We ran r2SCAN+U on Mg2Cd5FeSn4O16 [C2] and found that its elastic shear modulus is 48 GPa and its E is 128 GPa.
We ran r2SCAN+rVV10 on orthorhombic MgSnSiO5 [No. 62] and found that its ΔE_f is -2.58 eV atom⁻¹.